Calculated properties

Al4Se3S in No. 156 by r2SCAN+D3(BJ) -> formation enthalpy -0.87 eV atom⁻¹
Si4GeSn3 in No. 160 by PET-MAD-S 1.6 (machine-learned potential) -> formation enthalpy 0.17 eV atom⁻¹